First-principles data

Y4Si3 (I-43d), at 1.5 GPa | DFT (PBEsol) | DOS within ~0.4 eV of EF 0.449 states/eV per atom
Co₂PdPt (P4/nmm) | HSE06 hybrid DFT | DOS within ~0.2 eV of EF 0.316 states/eV per atom | spin polarisation near the Fermi level -26.46 % | maximum atom-resolved spin moment 2.352 Bohr magnetons
PbSe₄Zn₂ (I-42m) | HSE06 hybrid DFT | theoretical minimum direct band gap 0.352 eV
HgSSe₃Zn₃ (Pm) | DFT-LDA (remark: doubtful: it includes the strain energy of another functional's geometry) | heat of formation -0.5 eV/atom
Al₂AsIn₄P₃Sb₂ (R3), -1.5% biaxial strain in the (10-10) plane | r2SCAN meta-GGA | theoretical energy gap 0.2 eV
FNiO₂ (C222₁) | PET-OMat-S (machine-learned potential) | incompressibility 66 GPa
MgSe₄Zn₃ (P-4m2) | BLYP | heat of formation -1.0 eV/atom
Ca₃GeO₅ (I4/mcm) | HSE06 hybrid DFT | theoretical minimum direct band gap 4.580 eV
Sr2Pd4As3Sb (P-4m2) | HSE06 hybrid DFT (remark: doubtful: it includes the strain energy of another functional's geometry) | heat of formation -0.9 eV/atom
La2MnCuSi4 (Amm2) | PET-OMat-S (machine-learned potential) | heat of formation -0.6 eV/atom
CoFeBi2O8 (Cmmm), +0.75% biaxial strain in the (100) plane | DFT (PBEsol) | net magnetization 0.4 μB per atom
CdHgSSe (Pmm2) | TM (remark: doubtful: it includes the strain energy of another functional's geometry) | heat of formation -0.3 eV/atom
HfO₈TaTi₂ (C2/m), +3% biaxial strain in the (001) plane | DFT (PBEsol) | net magnetization 0.1 μB per atom
MgTe (F-43m), -3% uniaxial strain along [111] | DFT (PBEsol) | lowest photon energy hν with α ≥ 10 μm⁻¹ 3.437 eV | 589 nm reflectivity 21.69 % | refractive index at a wavelength of 589 nm 2.744 | k (589 nm) 0.002 | refractive index at a wavelength of 193 nm 1.438 | k (193 nm) 2.497
F₃₀O₆Te₇ (R-3) | HSE06+BSE | binding energy Eb of the lowest-energy direct exciton 2.131 eV | lowest optically allowed excitonic transition energy 3.152 eV | index of refraction at 589 nm (excitons included) 1.632
Ge₇Nb₁₀ (P-31m) | PET-MAD-S 1.6 (machine-learned potential) | C44 87.12 GPa | Poisson's ratio νH in the Hill approximation 0.254 | speed of sound (longitudinal, polycrystalline) 5.852 km/s | polycrystalline transverse sound velocity 3.362 km/s | θD from elastic constants 434.0 K
As₃Ir₂N (P2₁) | SevenNet-l3i5 (machine-learned potential) (remark: doubtful: it relaxed to a cell whose proportions differ from the given one's by over 8%) | atomic volume 17 Å^3/atom
L21 Co₂GeMn, +1.6% biaxial strain in the (001) plane | TASK (remark: doubtful: the run may have ended in a false, metastable or unconverged electronic or spin state) | net magnetization 1.3 μB per atom; vs experimental value: unstrained Co2GeMn (Fm-3m): saturation moment per atom 1.27 μB (low temperature compared to Tc, SQUID magnetometry)
Pd₃V (P6₃/mmc), +1.5% biaxial strain in the (0001) plane | r2SCAN meta-GGA (remark: doubtful) | orbital magnetic moment of the most magnetic element 0.011 Bohr magnetons | strain-induced change in total energy 5.551 meV/atom | average in-plane stress (σxx + σyy)/2 (tensile > 0) 3.367 GPa
C₂Cr₃N₂Ti (C2/m) | DFT (PBEsol) | heat of formation -0.6 eV/atom
BCu₂Pd₆ (Fm-3m), +2% biaxial strain in the (001) plane | r2SCAN meta-GGA | DOS within ~0.2 eV of EF 0.471 states/eV per atom | average in-plane stress (σxx + σyy)/2 (tensile > 0) 2.161 GPa
AsMoPTa (Imm2) | DFT-LDA (remark: doubtful: it includes the strain energy of another functional's geometry) | heat of formation -0.7 eV/atom
Ba₄Hf₃O₁₀ (I4/mmm), -3% uniaxial strain along [001] | vdW-DF3-opt1 | theoretical minimum direct band gap 3.601 eV
Cu₂IrNi₃ (P-3m1) | HSE06 hybrid DFT | theoretical energy gap 0.0 eV